First-principles data

Compound	System	Theory	Remark	Result
gaseous Cu(PMe3)	name: (trimethylphosphine)copper	binary-encounter-Bethe (BEB) theory on G0W0 levels//ωB97X-D3(BJ)	not checked against measurements	total electron-impact ionization cross section at 8 eV 1.37 Å²; total electron-impact ionization cross section at 10 eV 2.33 Å²; total electron-impact ionization cross section at 12 eV 3.27 Å²; total electron-impact ionization cross section at 15 eV 4.91 Å²; total electron-impact ionization cross section at 20 eV 8.51 Å²; total electron-impact ionization cross section at 30 eV 13.5 Å²
gaseous Ir(C2H4)	name: (ethylene)iridium	binary-encounter-Bethe (BEB) theory on G0W0 levels//ωB97X-D3(BJ)	not checked against measurements	total electron-impact ionization cross section at 8 eV 0.126 Å²; total electron-impact ionization cross section at 10 eV 1.26 Å²; total electron-impact ionization cross section at 12 eV 2.68 Å²; total electron-impact ionization cross section at 15 eV 4.81 Å²; total electron-impact ionization cross section at 20 eV 7.96 Å²; total electron-impact ionization cross section at 30 eV 11.9 Å²
gaseous Mo(vtms)(CO)5	name: pentacarbonyl(vinyltrimethylsilane)molybdenum	binary-encounter-Bethe (BEB) theory on Hartree-Fock orbitals with an ωB97M-V threshold	not checked against measurements	total electron-impact ionization cross section at 8 eV 0.0676 Å²; total electron-impact ionization cross section at 10 eV 0.900 Å²; total electron-impact ionization cross section at 12 eV 1.97 Å²; total electron-impact ionization cross section at 15 eV 4.25 Å²; total electron-impact ionization cross section at 20 eV 10.2 Å²; total electron-impact ionization cross section at 30 eV 21.0 Å²
gaseous CoH(iPr-amd)	name: (N,N'-diisopropylacetamidinato)hydridocobalt	binary-encounter-Bethe (BEB) theory on Hartree-Fock orbitals with an ωB97M-V threshold	not checked against measurements; its ionization threshold is unsure	total electron-impact ionization cross section at 8 eV 0.0190 Å²; total electron-impact ionization cross section at 10 eV 0.334 Å²; total electron-impact ionization cross section at 12 eV 1.02 Å²; total electron-impact ionization cross section at 15 eV 3.06 Å²; total electron-impact ionization cross section at 20 eV 8.39 Å²; total electron-impact ionization cross section at 30 eV 16.8 Å²
gaseous HfCp2(NH2)2	name: diamidobis(cyclopentadienyl)hafnium	binary-encounter-Bethe (BEB) theory on G0W0 levels//ωB97X-D3(BJ)	not checked against measurements	total electron-impact ionization cross section at 8 eV 0.0740 Å²; total electron-impact ionization cross section at 10 eV 1.34 Å²; total electron-impact ionization cross section at 12 eV 3.50 Å²; total electron-impact ionization cross section at 15 eV 7.66 Å²; total electron-impact ionization cross section at 20 eV 15.3 Å²; total electron-impact ionization cross section at 30 eV 25.9 Å²
gaseous NiH(iPr-amd)	name: (N,N'-diisopropylacetamidinato)hydridonickel	binary-encounter-Bethe (BEB) theory on Hartree-Fock orbitals with an ωB97M-V threshold	not checked against measurements; its ionization threshold is unsure	total electron-impact ionization cross section at 8 eV 0.0900 Å²; total electron-impact ionization cross section at 10 eV 0.518 Å²; total electron-impact ionization cross section at 12 eV 1.17 Å²; total electron-impact ionization cross section at 15 eV 3.21 Å²; total electron-impact ionization cross section at 20 eV 8.61 Å²; total electron-impact ionization cross section at 30 eV 17.0 Å²
gaseous Mo(NCMe)2	name: bis(acetonitrile)molybdenum	binary-encounter-Bethe (BEB) theory on Hartree-Fock orbitals with an ωB97M-V threshold	not checked against measurements	total electron-impact ionization cross section at 8 eV 0.0544 Å²; total electron-impact ionization cross section at 10 eV 0.476 Å²; total electron-impact ionization cross section at 12 eV 1.27 Å²; total electron-impact ionization cross section at 15 eV 2.94 Å²; total electron-impact ionization cross section at 20 eV 6.52 Å²; total electron-impact ionization cross section at 30 eV 11.8 Å²
gaseous W(CO)3(N2)	name: tricarbonyl(dinitrogen)tungsten	binary-encounter-Bethe (BEB) theory on G0W0 levels//ωB97X-D3(BJ)	not checked against measurements	total electron-impact ionization cross section at 8 eV 0.0707 Å²; total electron-impact ionization cross section at 10 eV 1.21 Å²; total electron-impact ionization cross section at 12 eV 2.29 Å²; total electron-impact ionization cross section at 15 eV 3.72 Å²; total electron-impact ionization cross section at 20 eV 7.37 Å²; total electron-impact ionization cross section at 30 eV 12.9 Å²
gaseous LaH(tBu)2	name: bis(tert-butyl)hydridolanthanum	binary-encounter-Bethe (BEB) theory on Hartree-Fock orbitals with an ωB97M-V threshold	not checked against measurements	total electron-impact ionization cross section at 8 eV 0.306 Å²; total electron-impact ionization cross section at 10 eV 1.72 Å²; total electron-impact ionization cross section at 12 eV 3.22 Å²; total electron-impact ionization cross section at 15 eV 5.88 Å²; total electron-impact ionization cross section at 20 eV 11.9 Å²; total electron-impact ionization cross section at 30 eV 20.3 Å²
gaseous Fe(C4H6)(CO)	name: (butadiene)(carbonyl)iron	binary-encounter-Bethe (BEB) theory on Hartree-Fock orbitals with an ωB97M-V threshold	not checked against measurements; spin-contaminated	total electron-impact ionization cross section at 8 eV 0.165 Å²; total electron-impact ionization cross section at 10 eV 0.778 Å²; total electron-impact ionization cross section at 12 eV 1.44 Å²; total electron-impact ionization cross section at 15 eV 2.51 Å²
gaseous GeMe2(OMe)	name: methoxodimethylgermanium	binary-encounter-Bethe (BEB) theory on G0W0 levels//ωB97X-D3(BJ)	not checked against measurements	total electron-impact ionization cross section at 8 eV 0.0379 Å²; total electron-impact ionization cross section at 10 eV 0.320 Å²; total electron-impact ionization cross section at 12 eV 0.914 Å²; total electron-impact ionization cross section at 15 eV 2.28 Å²; total electron-impact ionization cross section at 20 eV 5.73 Å²; total electron-impact ionization cross section at 30 eV 10.6 Å²
gaseous AsMe2(NiPr2)	name: (diisopropylamino)dimethylarsine	binary-encounter-Bethe (BEB) theory on Hartree-Fock orbitals with an ωB97M-V threshold	not checked against measurements	total electron-impact ionization cross section at 8 eV 0.103 Å²; total electron-impact ionization cross section at 10 eV 0.756 Å²; total electron-impact ionization cross section at 12 eV 1.58 Å²; total electron-impact ionization cross section at 15 eV 3.79 Å²; total electron-impact ionization cross section at 20 eV 9.92 Å²; total electron-impact ionization cross section at 30 eV 19.0 Å²
gaseous SiBr(NMe2)2	name: bromobis(dimethylamido)silicon	binary-encounter-Bethe (BEB) theory on G0W0 levels//ωB97X-D3(BJ)	not checked against measurements	total electron-impact ionization cross section at 8 eV 0.0717 Å²; total electron-impact ionization cross section at 10 eV 0.631 Å²; total electron-impact ionization cross section at 12 eV 1.91 Å²; total electron-impact ionization cross section at 15 eV 4.64 Å²; total electron-impact ionization cross section at 20 eV 10.2 Å²; total electron-impact ionization cross section at 30 eV 18.0 Å²
gaseous SiH(NH2)2	name: diamidohydridosilicon	binary-encounter-Bethe (BEB) theory on G0W0 levels//ωB97X-D3(BJ)	not checked against measurements	total electron-impact ionization cross section at 8 eV 0.0833 Å²; total electron-impact ionization cross section at 10 eV 0.414 Å²; total electron-impact ionization cross section at 12 eV 1.03 Å²; total electron-impact ionization cross section at 15 eV 2.18 Å²; total electron-impact ionization cross section at 20 eV 4.25 Å²; total electron-impact ionization cross section at 30 eV 7.14 Å²
gaseous PdCp(OH)	name: (cyclopentadienyl)(hydroxo)palladium	binary-encounter-Bethe (BEB) theory on G0W0 levels//ωB97X-D3(BJ)	not checked against measurements; a ground state's spin is unsure	total electron-impact ionization cross section at 8 eV 0.0322 Å²; total electron-impact ionization cross section at 10 eV 0.510 Å²; total electron-impact ionization cross section at 12 eV 1.69 Å²; total electron-impact ionization cross section at 15 eV 3.95 Å²; total electron-impact ionization cross section at 20 eV 8.17 Å²; total electron-impact ionization cross section at 30 eV 14.2 Å²
gaseous Nb(SH)2	name: bis(sulfanyl)niobium	binary-encounter-Bethe (BEB) theory on G0W0 levels//ωB97X-D3(BJ)	not checked against measurements	total electron-impact ionization cross section at 8 eV 0.0238 Å²; total electron-impact ionization cross section at 10 eV 0.690 Å²; total electron-impact ionization cross section at 12 eV 2.24 Å²; total electron-impact ionization cross section at 15 eV 4.83 Å²; total electron-impact ionization cross section at 20 eV 8.43 Å²; total electron-impact ionization cross section at 30 eV 12.5 Å²